Simulation summary

Within r2SCAN+rVV10, Zn+Si co-substituted AlN in the zinc blende structure (cation site fractions: Zn 12.5%, Si 12.5%) (0 GPa, Al$_{36}$Zn$_6$Si$_6$N$_{48}$ quasirandom supercell, single configuration) is found to have a Q$_{Bader}$(Al), mean of 2.50 e, a Q$_{Bader}$(Si), mean of 3.14 e, a Q$_{Bader}$(Zn), mean of 1.08 e and a Q$_{Bader}$(N), mean of -2.40 e. a single Au adatom on Cu(100) was studied in transition-state theory on PBEsol with r2SCAN+rVV10's prefactor (remark: the same calculation in r2SCAN+rVV10 missed its lab check on barriers), where its hopping rate per path in the easiest direction at 25 °C equals 82 s⁻¹, its hopping rate per path in the easiest direction at 100 °C equals 10000 s⁻¹, its hopping rate per path in the easiest direction at 250 °C equals 2.4e+06 s⁻¹ and its hopping rate per path in the easiest direction at 400 °C equals 5.1e+07 s⁻¹. The reaction SiH2Cl2(g) → SiH2Cl* + Cl* (dissociative adsorption; SiH2Cl goes to the C atom and Cl to the Si atom) at the two atoms of one dimer (bare Si and bare C) on Si(001)-(2×1):H surface, apart from the reacting sites (2.36 nm² simulation cell) was studied in transition-state theory on ωB97M-V//r2SCAN+rVV10 (remark: r2SCAN+rVV10 missed its lab check on barriers), where its log10(rate/s⁻¹) per free site from the gas at 1 Torr, 400 °C equals 4.2, its log10(rate/s⁻¹) per free site from the gas at 1 Torr, 600 °C equals 3.7, its log10(rate/s⁻¹) per free site from the gas at 1 Torr, 800 °C equals 3.3, its log10(rate/s⁻¹) per free site from the gas at 1 Torr, 1000 °C equals 3.1, its log₁₀ of the first-order rate constant for reaction from the adsorbed state, in s⁻¹, at 400 °C equals 11.4 and its log₁₀ of the first-order rate constant for reaction from the adsorbed state, in s⁻¹, at 600 °C equals 11.5. An N atom (in C6H15NSi; bonded to 2 C and Si, and to W of the surface) of reacted SiH3(NiPr2) (split into C6H16NSi (on W) and H (on W)) on pristine tungsten (110) substrate (at a coverage of 0.88/nm²) was studied in RPBE ΔSCF on r2SCAN+rVV10 geometries (remark: its lab check passed, but had no case like this; other products may be lower), where its Fermi-referenced N 1s XPS binding energy calibrated to a single measured peak equals 398.61 eV. Within TASK on r2SCAN geometries, Bi-substituted Si$_3$Ge (P-4m2, 4.17% of the Si sublattice, dopant concentration 1.5×10²¹ cm⁻³) (ordered alloy, periodic array of neutral dopants, site beside 2 Si and 2 Ge, at the undoped r2SCAN lattice, site symmetry mm2, no spin-orbit coupling) (remark: the same calculation in HSE06 missed its lab check; another form is close in energy, and other methods may prefer it) is found to have a free-carrier optical mass for light polarised along c (rigid-band host, equal electron concentration) of 0.487 m_e and an optical effective mass normal to c of the undoped host at the same electron density in the rigid-band approximation of 0.438 m_e. Within ωB97M-V//r2SCAN+rVV10, the reaction Mg* + TaCl5(g) → [1 Ta in Mg's place, with 3 Cl adsorbed]* + MgCl2(g) at a top Mg atom (originally bonded to 5 O) on clean MgO(100) (in-plane supercell area: 1.41 nm2) (remark: not checked against measurements) is found to have a conversion reaction energy of -1.97 eV. interstitial O$_2$ in a-InGaZnO with In:Ga:Zn = 2:1:2 (charge -1, as a superoxide ion, with O bonded to Ga at 2.12 Å, and O bonded to Zn at 2.06 Å, Zn at 2.37 Å) was studied in r2SCAN (remark: a learned potential made the glass), where its O–O bond length equals 1.331 Å, its highest harmonic LVM wavenumber of the defect in a rigid host equals 1144 cm^-1 and its average Bader charge of those O atoms equals -0.40 e. Chlorine on the arsenic site (Cl$_\text{As}$) in zinc blende BAs (neutral charge state, spin moment 2 μ$_B$, defect density 1×10²⁰ cm⁻³) was studied in r2SCAN + T-matrix and Boltzmann transport (remark: this method missed its lab check; leaves out scattering by the defect's spin or reorientation), where its lattice thermal conductivity (T = 300 K, boundary mean free path Λ$_b$ = 20 nm) equals 18.0 W/m·K, its lattice thermal conductivity (T = 300 K, boundary mean free path Λ$_b$ = 100 nm) equals 43.9 W/m·K and its lattice thermal conductivity (T = 300 K, boundary mean free path Λ$_b$ = 1000 nm) equals 77.2 W/m·K. SiBr$_2$I_ads → SiBrI_ads + Br_ads on silicon-terminated tetragonal MoSi$_2$(112) was studied in harmonic transition-state theory on RPBE//rev-vdW-DF2 (remark: the saddle has no imaginary mode on a rigid slab), where its log10 of the forward rate constant in s⁻¹ at 200 °C equals 8.7, its log10 of the forward rate constant in s⁻¹ at 300 °C equals 9.4, its log10 of the forward rate constant in s⁻¹ at 400 °C equals 9.8 and its log10 of the reverse rate constant in s⁻¹ at 300 °C, per site at unit coverages equals 6.6. Within r2SCAN + T-matrix and Boltzmann transport, chromium in an interstitial position (Cr$_\text{i}$) in diamond cubic Si (300 K, defect conc. 1E20/cm3, q = +1, 5 unpaired e⁻, relaxation-time approx., excl. free-carrier scattering) (remark: this method missed its lab check on dopants that give free carriers; leaves out scattering by the defect's spin or reorientation) is found to have a phonon frequency at 50% thermal conductivity accumulation of 1.5 THz and a mean free path below which phonons carry 50% of the heat of 1500 nm. Within transition-state theory on r2SCAN+rVV10, HfI4 adsorbed on clean (0001) surface of ruthenium (1.01 nm² periodic slab model) is found to have a k$_B$ T² d ln k$_{des}$/dT for molecular desorption at 250 °C of 5.56 eV, a log10 of the frequency factor for molecular desorption in s⁻¹ at 250 °C of 17.5, a 150 °C rate constant for desorption as the intact molecule, as log10(k/s⁻¹) of -48.7, a 250 °C rate constant for desorption as the intact molecule, as log10(k/s⁻¹) of -36.0, a 350 °C rate constant for desorption as the intact molecule, as log10(k/s⁻¹) of -27.4 and a 450 °C rate constant for desorption as the intact molecule, as log10(k/s⁻¹) of -21.2. one Li atom on free-standing pristine monolayer GaSe was studied in RPBE on r2SCAN+rVV10 geometries (remark: not checked against measurements), where its penetration barrier through the sheet from the landing site equals 1.03 eV. a two-atom system of uncharged B and Re in free space (lowest state found, referenced to the free atoms) was studied in scalar-relativistic MP2 (remark: not checked against measurements; lacks spin-orbit coupling, which matters here), where its interaction energy at a separation of 0.7 Å equals 188.7 eV, its interaction energy at a separation of 0.8 Å equals 110.9 eV, its interaction energy at a separation of 0.9 Å equals 66.36 eV, its interaction energy at a separation of 1 Å equals 39.44 eV, its interaction energy at a separation of 1.1 Å equals 22.60 eV and its interaction energy at a separation of 1.2 Å equals 11.83 eV. Within PBEsol, YB$_4$ (P4/mbm) (r2SCAN-optimized geometry) is found to have a Fermi velocity averaged over the Fermi surface of 6.55 ×10⁵ m/s. The band of the O-H stretch of OH bonded to three Zn (one mode per cell) at the reacting site after the step O-H* + MoO2Cl2 → O-MoO2Cl* + HCl on ZnO(0001) (wurtzite, hydroxylated, bridging OH 5.6/nm²) (slab model with a cell area of 1.1 nm²) was studied in r2SCAN+rVV10 (remark: not checked against measurements; the slab has an unscreened polarization field; the product may have lower forms), where its IR band intensity per simulation cell (electric field along the surface normal) equals 11 km/mol. Within scalar-relativistic r2SCAN, an isolated pair of neutral Te and Xe atoms (lowest electronic state found, spin-unrestricted) is found to have a S² expectation value at an internuclear distance of 0.35 Å of 0.00, a S² expectation value at an internuclear distance of 0.4 Å of 1.42, a S² expectation value at an internuclear distance of 0.45 Å of 0.00, a S² expectation value at an internuclear distance of 0.5 Å of 0.00, a S² expectation value at an internuclear distance of 0.6 Å of 1.00 and a S² expectation value at an internuclear distance of 0.7 Å of 2.01. Within scalar-relativistic CCSD(T), a two-atom system of uncharged Li and Ni in free space (lowest state identified, atoms colliding head-on, vs. initial relative kinetic energy) (remark: not checked against measurements; less sure, as one determinant describes the pair poorly) is found to have a closest-approach distance at 3 eV of 1.295 Å and a closest-approach distance at 10 eV of 1.031 Å. Within HSE06, tin on the silicon site paired with an oxygen vacancy (Sn$_\text{Si}$–V$_\text{O}$) in alpha-quartz SiO$_2$ (charge -1, spin 1/2, about C1 symmetry, nucleus: O with 1 Si at 1.57 Å and 1 Sn at 2.04 Å, 2.04 Å from the atom with the most spin) is found to have an isotropic hyperfine interaction with the oxygen-17 nucleus of -119 MHz, a uniaxial hyperfine constant b of the oxygen-17 nucleus (A∥ = a + 2b) of -14.0 MHz, a ¹⁷O C$_Q$ of -4.14 MHz, a η$_{EFG}$ of 0.56, a spin density integrated over the atom's Voronoi cell of 0.100 electrons and an atomic s spin population ρ$_s$ (PAW sphere) of 0.013 electrons. Nitrogen on the oxygen site paired with an oxygen vacancy (N$_\text{O}$–V$_\text{O}$) in monoclinic ZrO$_2$ (charge 0, spin 1/2, on the O site with 4 Zr at a mean 2.21 Å and the O site with 3 Zr at a mean 2.09 Å, about C1 symmetry, nucleus: Zr with 7 O at 2.06 to 2.28 Å, 3.39 Å from the atom with the most spin) was studied in HSE06, where its spin density integrated over the atom's Voronoi cell equals 0.006 electrons, its atomic s spin population ρ$_s$ (PAW sphere) equals 0.002 electrons and its N$_d$↑ − N$_d$↓ in the atom's PAW sphere equals 0.005 electrons. Oxygen in an interstitial position (O$_\text{i}$) in Ta (Im$\bar{3}$m) (P_O$_2$ = 1 bar, solid solution only, compounds not considered) was studied in PBEsol on rescaled r2SCAN geometries (remark: the same calculation in r2SCAN missed its lab check on heats of solution; beyond the dilute limit, so only a formal value), where its log₁₀ solubility of O (O/host atomic ratio) at 100 °C equals 47.0, its log₁₀ solubility of O (O/host atomic ratio) at 400 °C equals 24.2 and its log₁₀ solubility of O (O/host atomic ratio) at 800 °C equals 13.7. The reaction O-H* + TiCl4 → O-TiCl3* + HCl (first ligand exchange) on hydroxylated monoclinic HfO2(-111), with 2.3 terminal OH and 2.3 bridging OH per nm² (1.31 nm² cell) was studied in r2SCAN+rVV10 (remark: this method missed its lab check on barriers; a lower path may exist), where its E$_a$ (relative to the adsorbed state) equals 0.41 eV, its transition-state energy relative to the separated reactants equals -1.49 eV and its reverse barrier from the adsorbed products equals 0.67 eV. Within RPBE//rev-vdW-DF2, Al(C$_2$H$_5$)Cl$_2$ on Al/Co-terminated CoAl(110) (remark: the same calculation in rev-vdW-DF2 missed its lab check; some starts fell apart, so it may be short-lived) is found to have a ΔE$_{ads}$ (negative for stable adsorption) of -0.75 eV and a formation energy taking Al(s), CH$_4$(g), HCl(g) and H$_2$(g) as the reference states of -1.25 eV. A Ga atom (neighbours O at 1.83, 1.85, 1.85 and 1.86 Å; nearest metal In at 3.04 Å) in amorphous In-Ga-Zn oxide (In:Ga:Zn = 2:2:1) (defect-free, quenched sample 8) was studied in HSE06 ΔSCF on r2SCAN geometries (remark: not checked against measurements; a learned potential made the glass), where its XPS chemical shift ΔE$_b$ of the Ga 2p level relative to its mean in the defect-free film equals 0.06 eV. F atom transfer from adsorbed AlF$_2$I to the Al-terminated Al$_3$Ti(110) surface, leaving AlFI* was studied in RPBE//rev-vdW-DF2, where its E$_a$ from the adsorbed reactant equals 0.57 eV and its E$_a$,app (from the gas-phase reactant) equals -0.96 eV. An In atom (with a share of the trapped electrons; neighbours O at 2.15, 2.18, 2.21, 2.22 and 2.25 Å; nearest metal In at 2.89 Å; 2.55 Å from the defect) at interstitial H (charge -1; as a hydroxyl; nearest metals Zn at 2.3 Å, Zn at 2.5 Å, In at 2.5 Å, In at 2.8 Å and Ga at 3.0 Å) in amorphous indium gallium zinc oxide with an atomic ratio of In:Ga:Zn = 3:1:1 was studied in LAK ΔSCF on r2SCAN geometries (remark: not checked against measurements; a learned potential made the glass; metals trap two of the electrons, and in HSE06 such forms are almost never as stable as charge +1; includes a lasting rearrangement of the glass; without the cell's charged background, about 0.2 eV higher per unit of positive charge), where its XPS chemical shift ΔE$_b$ of the In 3d level relative to its mean in the defect-free film equals -0.08 eV. Hydrogen atoms randomly occupying nitrogen lattice sites in Mo$_2$N (I4$_1$/amd) (6.2 defects per 100 lattice sites, i.e. 19% of the N sublattice) was studied in PBEsol (remark: the perfect host distorts too; even the perfect host changes shape in PBEsol, so it may not keep this structure), where its atomic RMSD from ideal lattice sites equals 0.07 Å and its largest principal strain against the perfect crystal at equal volume (in any cell, uncertain by up to 2 points) equals 1.8 %. Within B2GP-PLYP-D3(BJ)//ωB97X-D3(BJ), gaseous NiCp (name: (cyclopentadienyl)nickel) is found to have a vertical ionization potential of 7.35 eV. Within HSE06 on r2SCAN geometries, a Zn atom (bonded to 4 O; 3.92 Å from the defect) at an O vacancy (charge 0; the missing O was bonded to 1 In, 2 Ga and 1 Zn; nearest metals Ga at 1.5 Å, Zn at 1.7 Å, Ga at 2.4 Å, In at 2.5 Å and In at 3.5 Å) in amorphous InGaZnO$_4$ quenched at 270 K/ps (remark: such values missed their lab check; a learned potential made the glass) is found to have a ⁶⁷Zn quadrupole coupling C_Q (eQV_zz/h) of -13.4 MHz. Within CCSD(T)//ωB97X-D3(BJ), the dipolar dissociation (DD) channel e⁻ + MoO(NH$_2$) → O⁻ + [Mo(NH$_2$)]⁺ + e⁻ (gas phase) (remark: not checked against measurements; some of this molecule's thresholds have a large triples correction) is found to have a thermochemical reaction threshold ΔE(0 K) of 12.01 eV. Within RPBE, Mg solute atom at the [001] symmetric tilt Σ5 (310) grain boundary in face-centred cubic Al (areal solute density 1/1.01 nm⁻²) (remark: the same calculation in r2SCAN missed its lab check) is found to have a segregation energy at the most stable site, relative to a substitutional site in bulk Al (negative = favorable segregation) of -0.49 eV. One He atom in Si$_3$N$_4$ glass (lowest-energy interstitial site of one cell, centre 2.38 Å from the nearest pristine host atom, shortest contact with the host He···N 2.43 Å) was studied in PBE0-D3(BJ) on r2SCAN+rVV10 geometries (remark: not checked against measurements; a learned potential made the glass), where its energy of solution from the gas phase (negative if energetically favourable) equals 0.27 eV. Within r2SCAN, an O vacancy in a stack of monoclinic ZrO2(010) between TiN(001) electrodes (6.5 Å from the electrode's outer plane at interface 2, in the monoclinic ZrO2, at a site bonded to 3 Zr, 9.2×10¹³ per cm²) (remark: one site in one model; not checked against measurements) is found to have a ΔE$_f$ at the gate-electrode Fermi level, O$_2$ molecules as reference of 6.34 eV, a scavenging energy to move this site's O into the electrode (negative if favourable) (on an inner site of the electrode's N in its middle plane, which is pushed towards the interface or into it) of 7.83 eV, an O scavenging energy with this site's O substituting at an already empty N site in the electrode (negative = energy gain) of 1.77 eV and an O transfer energy from this site to the nearer interface (negative = favourable) of 0.71 eV.